Computed values

Ni4GeSi in Pmmn (+1.6% [010] uniaxial strain) was studied in PBE, where its distance from nickel to the furthest atom in its first coordination sphere equals 2.727 Å and its strain averaged over the two transverse directions equals -0.332 %.

Within PBEsol, MnNiF4 in Cmmm is found to have a distance from nickel to the furthest atom in its first coordination sphere of 2.033 Å.

Ni2InSb in Immm (external pressure of 4 GPa) was studied in PBE, where its distance from nickel to the furthest atom in its first coordination sphere equals 3.170 Å and its volume change equals -3.630 %.

PtNi3 in P2/m (external pressure of 8 GPa) was studied in PBE, where its distance from nickel to the furthest atom in its first coordination sphere equals 3.065 Å and its volume change equals -3.667 %.

Within PBEsol, Fe2Ni5 in C2/m ((001) plane strained biaxially by +3%) is found to have a distance from nickel to the furthest atom in its first coordination sphere of 2.575 Å and a strain perpendicular to the (001) plane of -3.052 %.

PdNiSi2 in Pmn21 (-3% uniaxial strain along [010]) was studied in PBE, where its distance from nickel to the furthest atom in its first coordination sphere equals 2.839 Å and its strain averaged over the two transverse directions equals 1.007 %.

Within PBEsol, MnP-type NiSi in Pnma (-0.8% biaxial strain in the (010) plane) is found to have a distance from nickel to the furthest atom in its first coordination sphere of 2.649 Å and a strain perpendicular to the (010) plane of 1.040 %.

Within PBEsol, Ag2Ni3Sn2 in C2/m ((001) plane strained biaxially by -3.6%) is found to have a distance from nickel to the furthest atom in its first coordination sphere of 2.853 Å and a strain perpendicular to the (001) plane of 5.200 %.

Within PBE, Cu2NiSn in Cmcm ((001) plane strained biaxially by +1%) is found to have a distance from nickel to the furthest atom in its first coordination sphere of 2.914 Å and a strain perpendicular to the (001) plane of -0.912 %.

CoPt7Ni6 in C2/m (+1.5% [001] uniaxial strain) was studied in LDA, where its distance from nickel to the furthest atom in its first coordination sphere equals 2.688 Å and its strain averaged over the two transverse directions equals -0.550 %.

Ni2GeSi in Pmc21 (-1.5% biaxial strain in the (001) plane) was studied in LDA, where its distance from nickel to the furthest atom in its first coordination sphere equals 2.717 Å and its strain perpendicular to the (001) plane equals 1.871 %.

CoNi3Si8 in Pmmm (+3.6% [001] uniaxial strain) was studied in PBEsol, where its distance from nickel to the furthest atom in its first coordination sphere equals 2.371 Å and its strain averaged over the two transverse directions equals -1.013 %.